First-principles data

compound, space group, case, method, result
FeIr4In3 intermetallic, "P4/mmm, #123", -, MACE-MPA-0 (machine-learned potential), lowest optical-branch frequency at the BZ center (negative for an imaginary mode) 69.28 1/cm
LaCmBr3Cl3, "P-6, #174", +3% uniaxial strain along [11-20], optB86b-vdW+U, magnetization M 0.88 μ_B/atom
Tl3GaAlSb5 (thallium gallium aluminum antimonide), "Imm2, #44", -0.8% biaxial strain in the (010) plane, BLYP, DOS within ~0.2 eV of EF 0.060 states/eV per atom
MgHg3S4 (magnesium mercury sulfide), "R3m, #160", +2% uniaxial strain along [1-100], hybrid DFT (HSE06), unit-cell edge length a 4.203 Å; c 40.32 Å; density 6.184 g/cm^3; average distance from each atom to its closest neighbor 2.525 Å; d_min(S–first shell) 2.452 Å; d_max from S to its first coordination shell 2.571 Å
MnPd2Co, I4/mmm, -, DFT (LDA), DOS within ~0.2 eV of EF 1.182 states/eV per atom; mean magnitude of the group velocity on the Fermi surface 2.272 10⁵ m/s; degree of spin polarisation around EF -13.20 %; largest local magnetic moment (spin contribution) 3.369 Bohr magnetons; MAE (positive for easy axis) 0.176 meV/atom; MAE per unit volume (positive for easy-axis anisotropy) 2.198 MJ/m³
Al5N2P2Sb, I-4m2, -, PET-OMat-S (machine-learned potential), lowest optical-branch frequency at the BZ center (negative for an imaginary mode) 83.77 1/cm
Zr2RuGe2 (zirconium ruthenium germanide), "P4/mbm, #127", -1% uniaxial strain along [110], hybrid DFT (HSE06), average volume per atom 17.2 Å³/atom
spinel Ge2SiN4, -, "-2.25% biaxial strain in the (001) plane, other dimensions held", DFT-PBEsol, lowest optical-branch frequency at the BZ center (negative for an imaginary mode) 144.0 1/cm; average electronic part of the relative permittivity 6.081; directionally averaged long-wavelength refractive index 2.466
Cr2Pd2AgAu3 intermetallic, "Fmmm, #69", -, DFT (r2SCAN), calculated VBM–CBM gap 0.00 eV
Na2CdBr4, Cmmm, -0.75% uniaxial strain along [001], DFT (LDA), total energy per atom referenced to zero strain 0.187 meV/atom; axial stress under uniaxial loading (tensile positive) -0.273 GPa
Hf5Os4Co intermetallic, "P4/mmm, #123", -, hybrid DFT (HSE06), calculated VBM–CBM gap 0.00 eV
Cu2CoSnS4, Fmm2, -3% uniaxial strain along [010], MACE-MPA-0 (machine-learned potential), total energy per atom referenced to zero strain 3.668 meV/atom; axial stress under uniaxial loading (tensile positive) -1.938 GPa